First-principles data

Si0.5Ge0.5(100)-(2×1), with one F on each dimer atom, etch step (*Si)2GeF2 → the surface without it + GeF2(g) (GeF2 leaving; once the site has reacted with 1 F2), at a site where one Ge atom starts bonded to F at 1.72, F at 1.77, Si at 2.39, Si at 2.40 Å, 1.22 nm² cell; HSE06-D3(BJ)//r2SCAN+rVV10 (remark: not checked against measurements; one random arrangement of the alloy); reaction energy excluding product desorption 1.64 eV
gas-phase reaction Ba(Me-amd)2 → Ba(Me-amd) + Me-amd, Me-amd: N,N'-dimethylacetamidinato; CCSD(T)//PBE0-D3(BJ) (remark: not checked against measurements; the program warned about an electronic state); bond dissociation energy at 298 K (as an enthalpy) 392.0 kJ mol⁻¹
cluster of 4 Ir atoms on the bare TaC(100) surface, lowest form found, unreacted with the surface; r2SCAN+rVV10 (remark: this method missed its lab check); energy per atom to break the cluster up completely into isolated adatoms on the surface 0.78 eV; energy to remove one atom from the cluster as an isolated adatom 0.94 eV; E<sub>f</sub>/atom, referenced to the bulk metal 1.12 eV; binding energy per atom relative to free atoms (positive = bound) 6.46 eV; energy required to break up into separate 2- and 2-atom clusters on the surface 0.95 eV
gas-phase dissociative ionization e⁻ + GeH(NMe2) → GeH⁺ + NMe2 + 2 e⁻; B2GP-PLYP-D3(BJ)//ωB97X-D3(BJ) (remark: not checked against measurements); thermochemical threshold at 0 K 11.13 eV
gaseous ZnMe2(OMe2)⁺, doublet, cation of: (dimethyl ether)dimethylzinc; ωB97X-D3(BJ); charge on the Zn atom from Hirshfeld population analysis (HPA) 0.57 e; min. Hirshfeld charge per Me ligand -0.03 e; maximum Hirshfeld charge on a single methyl ligand 0.13 e; Hirshfeld charge on the dimethyl ether ligand 0.33 e; Hirshfeld atomic spin population of zinc 0.13; lowest Hirshfeld ligand spin population ρ<sub>s</sub>(CH3) 0.25
cyclo[CH(SiI<sub>3</sub>)CHCHCHCH]* → cyclo[CH(SiI<sub>2</sub>)CHCHCHCH]* + I* on Co/Si-terminated CoSi(100); harmonic transition-state theory on optB88-vdW//rev-vdW-DF2 (remark: the same calculation in rev-vdW-DF2 missed its lab check on barriers; the barrier may be too low, as DFT didn't follow the whole path); log10 k<sub>f</sub>(200 °C) in s⁻¹ 11.3; log10 k<sub>f</sub>(300 °C) in s⁻¹ 11.5; log10 k<sub>f</sub>(400 °C) in s⁻¹ 11.7; log10 of the probability of reaction per surface impingement from the gas at 300 °C 0.0
gaseous AsMe3, name: trimethylarsine; binary-encounter-Bethe (BEB) theory on Hartree-Fock orbitals with an ωB97M-V threshold (remark: not checked against measurements); k<sub>iz</sub> (Maxwellian, T<sub>e</sub> = 2 eV) 5e-16 m³/s; k<sub>iz</sub> (Maxwellian, T<sub>e</sub> = 3 eV) 3.4e-15 m³/s; k<sub>iz</sub> (Maxwellian, T<sub>e</sub> = 5 eV) 2e-14 m³/s; k<sub>iz</sub> (Maxwellian, T<sub>e</sub> = 10 eV) 9.6e-14 m³/s
HfSiO<sub>4</sub> (I4<sub>1</sub>/amd), silicon vacancy, charge +1, spin 3/2, about Cs symmetry, nucleus: Hf with 8 O at 2.11 to 2.22 Å, 4.63 Å from the atom with the most spin; DFT-HSE06 (remark: this charge is never the stable one; a lower, rearranged state exists; the state is in doubt; the ground state is unsure); Voronoi spin population of the atom -0.013 electrons; local p-channel spin population (PAW-sphere projection) -0.001 electrons; d-orbital spin population in the atom's PAW sphere -0.013 electrons
tetragonal-phase (P4mm) PbTiO<sub>3</sub>(001) with SrO-terminated SrRuO<sub>3</sub>(001) top and bottom contacts shorted together, 17 cation planes thick, ending in TiO2, cubic perovskite SrRuO3 strained to fit the film, abrupt single-domain model, with Sn in place of all the outermost cations at its top interface, polarized toward the top interface; LDA on r2SCAN+rVV10 geometries (remark: not checked against measurements; sensitive to spin; a band edge is near the Fermi level in r2SCAN+rVV10, so carriers may spill into the film; sensitive to spin in the reference capacitor; carriers spilled into the film in r2SCAN+rVV10, so barriers and fields reflect a pinned band edge, not the interface in the reference capacitor); shift in the top-electrode electron injection barrier, referenced to the stoichiometric interface -0.05 eV
amorphous InZnO_x (In/Zn = 5/1), In atom (with a share of the trapped electrons; neighbours O at 2.13, 2.23 and 2.39 Å; nearest metal In at 2.99 Å; 3.69 Å from the defect) at interstitial H (charge -1; as a hydroxyl; nearest metals Zn at 2.1 Å, In at 2.5 Å, In at 2.5 Å, In at 2.6 Å and In at 3.2 Å); LAK on r2SCAN geometries (remark: such values missed their lab check, which had only other elements; a learned potential made the glass; it may ionize in a larger cell; metals trap two of the electrons, and in HSE06 such forms are almost never as stable as charge +1); quadrupole coupling constant C_Q of ¹¹⁵In 299 MHz; EFG tensor asymmetry 0.67
amorphous InGaO_x (In/Ga = 3/1), In atom (bonded to 6 O at 2.06 to 2.60 Å), defect-free, quenched sample 4; HSE06 on r2SCAN geometries (remark: such values missed their lab check, which had only other elements; a learned potential made the glass); quadrupole coupling constant C_Q of ¹¹⁵In 250 MHz
TiSi (Pnma), (110) face, outer planes as cut: Ti/Si/Si/Ti at depths of 0.0/0.4/0.7/1.1 Å, axes: 6.5 × 3.6 × 5.0 Å; optB88-vdW//rev-vdW-DF2 (remark: not checked against measurements); specific surface energy 1.91 J/m2
SiH4 adsorbed on Si-terminated tetragonal MoSi2(112); detailed balance with unit sticking on optB88-vdW//rev-vdW-DF2 (remark: the same calculation in rev-vdW-DF2 missed its lab check on binding energies); desorption rate constant at 200 °C, log10(k/s⁻¹) 11.0; desorption rate constant at 300 °C, log10(k/s⁻¹) 11.3; desorption rate constant at 400 °C, log10(k/s⁻¹) 11.5
[Ru(C<sub>2</sub>H<sub>3</sub>O<sub>2</sub>)(H<sub>2</sub>O)<sub>5</sub>]2+ in water, octahedral, doublet, ligand bound by 1 carboxyl O; ligand, in any protonation state: acetate; B3LYP-D4/C-PCM with 12 explicit outer waters (remark: a structure keeps a stray imaginary mode); average Ru–O(carboxyl) bond length 2.035 Å; d<sub>avg</sub>(Ru–OH₂) 2.065 Å; no. of H-bonds donated to outer H₂O 9; number of H-bonds accepted from outer-shell waters 4
adsorbate-free Mo (110) facet, N atom (in C4H12N2Sn; bonded to 2 C and Sn, and to Mo of the surface) of reacted Sn(NMe2)4 (split into C4H12N2Sn (on Mo) and 2 × C2H6N (on Mo)), coverage 0.89 per nm²; r2SCAN+rVV10 (remark: other products may be lower); shortest N–C bond 1.45 Å; largest bond length d(N–C) 1.46 Å; d(N–Sn) 2.20 Å; N–Mo(surf) bond length 2.31 Å; Δz above the uppermost heavy atom of the adsorbate-free surface 2.4 Å
In-Ga-Zn oxide (amorphous, 1:2:1 metal atomic ratio), O atom (bonded to 2 In and 2 Zn; 3.10 Å from the defect) at an O vacancy holding one H (charge -1; as H on metal; the missing O was bonded to 1 In, 1 Ga and 1 Zn; nearest metals In at 2.0 Å, Zn at 2.1 Å, Ga at 2.6 Å, Ga at 3.2 Å and Zn at 3.5 Å); DFT-r2SCAN (remark: such values missed their lab check; a learned potential made the glass; metals trap two of the electrons, and in HSE06 such forms are almost never as stable as charge +1; includes a lasting rearrangement of the glass); ¹⁷O C_Q 1.66 MHz; EFG tensor asymmetry 0.66
α-Al2O3 (R-3c), F on O's site next to F on O's site, charge -2, atom: F with 3 Al at 1.77 to 2.31 Å, 1 F at 2.13 Å and 3 O at 2.18 to 2.27 Å, part of the defect; PBEsol ΔSCF on r2SCAN geometries (remark: such values missed their lab check, which had only other elements); F 1s BE shift referenced to the fluorine-on-oxygen defect with charge +1 -4.38 eV
amorphous TiO<sub>2</sub> with 4.1 OH per 100 Å² of surface, MoO2Cl2 adsorbed on a full inhibitor layer of bis(dimethylamino)dimethylsilane (bound by SiMe2(NMe2)2 + H* → SiC4H12N* + C2H7N; 2.0 per nm²), 1.46 nm² cell; transition-state theory on optB88-vdW//r2SCAN+rVV10 (remark: not checked against measurements; one patch of a glass that a learned potential made; with estimated vibrations); Arrhenius activation energy of molecular desorption at 400 °C 1.17 eV; log10 of the rate coefficient for molecular desorption in s⁻¹ at 250 °C 5.8; log10 of the rate coefficient for molecular desorption in s⁻¹ at 400 °C 8.4; log10 of the rate coefficient for molecular desorption in s⁻¹ at 550 °C 10.0
polar orthorhombic (Pca21) ZrO2 with In on 6.25% of the cation sites and compensating vacancies on 1.56% of the O sites, (111) film at +2% biaxial strain, one quasi-random Zr30In2O63 cell; r2SCAN+rVV10 (remark: not checked against measurements); mean static k value at fixed strain 28.0; out-of-plane static relative permittivity of the film, strain-clamped 26.7; orientationally averaged ε<sub>∞</sub> 4.99; κ along the long axis a (static, fixed strain) 21.9; ε<sub>b</sub> at fixed strain (static) 29.1; κ along the polar axis c (static, fixed strain) 32.9
electron-impact dissociative attachment of SnBrI<sub>3</sub> gas forming SnBrI<sub>2</sub> and I⁻; B2GP-PLYP-D3(BJ)//ωB97X-D3(BJ) (remark: not checked against measurements); thermochemical threshold at 0 K -0.60 eV
Si substituting for Ru at the Σ3 (112)[1-10] symmetric tilt grain boundary in CsCl-type RuAl, 1.15 solute atoms per nm²; PBEsol + Landauer transport (remark: the same calculation in r2SCAN missed its lab check on pure metals' clean boundaries; may not be converged); solute-induced increase in specific grain boundary resistance 0.231 fΩ m²; RA 0.853 fΩ m²; average reflection probability R 53.8 %; Landauer conductance divided by cross-sectional area 0.6305 ×10¹⁵ S/m²
CoSi<sub>2</sub>(111) (bare, Si-Co-Si termination), surface Si atom (bonded to 3 Co and 2 Si, and to Cl of the adsorbate; level with the adsorbate-free surface's top heavy atom; one of 2 alike) beside reacted SiCl4 (split into Cl2Si (on Co) and 2 × Cl (on Co and Si)), coverage 0.91 per nm²; r2SCAN+rVV10 (remark: other products may be lower); shortest Si–Co bond 2.18 Å; largest bond length d(Si–Co) 2.29 Å; smallest bond length d(Si–Si) 2.57 Å; upper end of the Si–Si bond-length range 2.61 Å; substrate–adsorbate bond distance d(Si–Cl) 2.24 Å
electron-impact cracking of SeOCl gas to SeCl⁺ + O + 2e⁻; PBE0-D3(BJ)//ωB97X-D3(BJ) (remark: not checked against measurements); thermochemical threshold at 0 K 13.22 eV
vacancy-compensated Mg-doped Pca2₁ ZrO<sub>2</sub>, Mg on 3.12% of cation sites and vacancies on 1.56% of O sites, (111) film at +3% biaxial strain, one quasi-random Zr31MgO63 cell, uniform polarization reversal with the polar and spacer layers swapping roles; r2SCAN+rVV10 (remark: not checked against measurements; the polar phase is strongly distorted); ΔE<sub>sw</sub> (switching barrier) 17.0 meV per formula unit; energy of the polarization-reversed state with respect to the starting state, for a fixed dopant arrangement 10.9 meV per formula unit; spontaneous polarization P<sub>s</sub> (half the switched charge along c) 38.1 μC/cm2; spontaneous polarization P<sub>s</sub> perpendicular to the film plane 21.4 μC/cm2